Computed values

Within LDA+U, mercurous sulfate (Hg2SO4) (P2/c) is found to have a me* of 0.36 mₑ. Within BEEF-vdW, Al3 Fe5 (Cmmm) (+1.5% [001] uniaxial strain) is found to have a density of states within about 0.2 eV of the Fermi energy of 1.149 states/eV per atom, a spin polarisation in the vicinity of the Fermi level of -62.39 % and a maximum spin magnetic moment on a single atom of 2.497 μ_B. Within SevenNet-l3i5 (machine-learned potential), Nb1 Pt2 W1 (Cmmm) (same cell size and shape as WMoPt2) is found to have a bulk modulus B of 310 GPa. HoAs2O4I (P4/mmm) was studied in MACE-MPA-0 (machine-learned potential), where its E_form equals -1.7 eV atom⁻¹.